- C14 Laves phase ZrTc2: r2SCAN meta-GGA E_form -0.35 eV per atom
- KAg2As4 in I4/mmm: GGA-PBE E_form -0.06 eV per atom
- tetragonal TaNi4 in I4/m, No. 87: GGA-PBE E_form -0.26 eV per atom
- K3MgIrH6 in R-3m: r2SCAN meta-GGA E_form -0.29 eV per atom